DFT results

LiGeBiTe₃ (space group P3m1, No. 156) by DFT-HSE06 → calculated direct band gap 1.399 eV, GH 14.92 GPa, Hill Young's modulus EH 38.86 GPa, single-crystal elastic constant C11 71.20 GPa, single-crystal elastic constant C12 21.18 GPa, single-crystal elastic constant C13 17.86 GPa
Ca₂MoO₅ (space group C2, No. 5) by DFT-HSE06 → calculated direct band gap 4.565 eV